formula & case & functional & remark & shortest nonbonded Si···N distance between adsorbate Si and surface N [Å] & largest change in Si–H bond distance upon adsorption [Å] & largest Si-Si bond length change, adsorbed minus free molecule [Å] \\
\hline
Si2H6 adsorption on NH2- and H-covered Si(100)-2×1, one NH2 and one H per dimer, all NH2 on the same side of the row & adsorbed as the whole molecule, 0.85 per square nanometre & r²SCAN+rVV10 & at best metastable, as a reacted form is lower in r2SCAN+rVV10 & 3.30 & 0.006 & 0.003 \\